First-principles data

compound; space group; functional; remark; result
Cu16Gd7O32Zn; P1; r2SCAN+U; the magnetic order is undecided; saturation magnetisation μ_0M_s 0.11 T
HMo5TaTe8; P-1; DFT-r2SCAN; -; "shear modulus of elasticity 17 GPa; modulus of elasticity in tension 44 GPa"
AsGeHf2S4; P-3m1; DFT-HSE06; -; "calculated Eg (direct) 1.60 eV; calculated Eg (with SOC) 0.70 eV; density 5.05 g/cm3; formation energy with respect to competing phases 14 meV atom⁻¹"
O6Pb2Ti (311); Pbcn; band alignment in G0W0 (on r2SCAN's bands); -; "ionisation potential of the most stable crystal face from one-shot GW 8.57 eV; EA (G0W0) 6.59 eV"